Q: What does HSE06 give for the AgBaSbSe3 (010) surface (#11) (6.3 Å thick)?
A: The ionization energy is 4.79 eV.

Task: estimate the PET-OMat-S (machine-learned potential) result for MoNbAs4 (#10).
Answer: shear modulus (Hill average) 77.24 GPa, Young's modulus (Hill average) 190.1 GPa, highest zone-centre vibration of the computed cell 267.1 cm⁻¹, Poisson's ratio (Hill average) 0.231, longitudinal speed of sound in a polycrystal 5.398 km/s and transverse speed of sound in a polycrystal 3.195 km/s

Q: What does PBEsol give for Pt2ScLaO8 (#2)?
A: The formation energy is -1.50 eV/atom.

Q: What does r2SCAN give for MnAgSe2 (#160) (remark: not the ground state)?
A: The formation energy is -0.52 eV/atom.

Task: estimate the LDA result for the ZnNa2PH (100) surface (#11) (17.9 Å thick).
Answer: theoretical smallest direct gap 1.454 eV

Task: estimate the BLYP result for Sb substituting for Bi (site 2 of 2) in LiIrBi2O6 (R3) (1 in 6).
Answer: density of states within about 0.4 eV of the Fermi level 0.407 states/eV per atom

Q: What does r²SCAN+SOC give for a freestanding sheet of TaZr2S6 (remark: doubtful)?
A: The density of states within about 0.4 eV of the Fermi level is 0.400 states/eV per atom.

Q: What does PBEsol give for the PtGeSb (001) surface (#14) (8.8 Å thick)?
A: The density of states within about 0.2 eV of the Fermi level is 0.475 states/eV per atom.

Task: estimate the BLYP result for the (11-20) surface of BaTiH4 (R-3m) (8.6 Å film).
Answer: density of states within about 0.2 eV of the Fermi level 0.359 states/eV per atom

Q: What does mBEEF give for Ni2Si (#139)?
A: The density of states within about 0.4 eV of the Fermi level is 0.501 states/eV per atom.

Task: estimate the r²SCAN+D4 result for a Se dopant on an In site in hexagonal InN (1 in every 24 substituted).
Answer: substitution energy 4.55 eV

Q: What does r2SCAN give for the AlAg3 (11-20) surface (#166) (5.8 Å thick)?
A: The work function is 4.04 eV.